DFT results

Q: What does r2SCAN give for HfTiRh2 [P4/mmm]?
A: The quadrupole coupling size (Ti) is 6.52 MHz, the highest NQR line (Ti) is 1.40 MHz, the field gradient Vzz (Rh) is -4.29 ×10²¹ V/m² and the field gradient's asymmetry (Rh) is 0.00.